Calculated properties

Calculations on conduction electrons in Zn3CaO4 (Amm2) with r2SCAN + spin-orbit coupling yield a S at carrier concentration 1e+18 cm⁻³ and T = 600 K of -411 μV K⁻¹, a S at carrier concentration 1e+19 cm⁻³ and T = 600 K of -221 μV K⁻¹ and a S at carrier concentration 1e+20 cm⁻³ and T = 600 K of -76 μV K⁻¹.